## FeCoAs [P$\bar{6}$2m]
DFT (r2SCAN) results
formation energy per atom: -0.03 eV/atom

## Os2Be3Si [C2]
DFT-PBEsol results
formation energy per atom: -0.27 eV/atom